Calculated properties

Compound, Case, Functional, Largest principal self-force constant with all other atoms frozen [eV/Å²], Intermediate principal value of the onsite force-constant tensor Φ_ii (all other atoms clamped) [eV/Å²], Self-force constant along the softest principal axis with the rest of the lattice frozen [eV/Å²]
w-aluminum nitride, "Be(Al), charge 0, C3v symmetry, atom: the defect's Be, with 3 N as neighbours", r²SCAN, 13.3, 13.3, 6.93